Calculated properties

Q: What does PBEsol, with the gap widened to HSE06's give for hexagonal GaTe (P63/mmc) (carriers: electrons)?
A: The electronic dielectric constant with a scissor shift to the HSE06 band gap is 8.5 and the total (electronic + ionic) dielectric constant with the gap shifted to that of HSE06 is 10.3.

Task: estimate the r2SCAN meta-GGA result for Rh2Si (Fm-3m).
Answer: degree of current spin polarization (negative when minority-spin dominated) 0.00 %